Computed values

Q: What does hybrid DFT (HSE06) give for a pair made of a nitrogen vacancy and a substitutional oxygen impurity at the nitrogen site in wurtzite AlN (lowest-energy configuration for each charge state) (remark: not checked against measurements)?
A: The lowest diagonal component of the elastic dipole tensor in its principal axes, for charge state +1 and a Fermi level at the valence band edge (positive if it swells the crystal) is -7.9 eV, the intermediate principal component of the defect elastic dipole in charge state +1, Fermi energy at the valence-band maximum, positive for a defect that expands the host is -4.7 eV and the largest principal value of the elastic dipole tensor in charge state +1 with the Fermi level at the VBM (positive for lattice expansion) is 7.1 eV.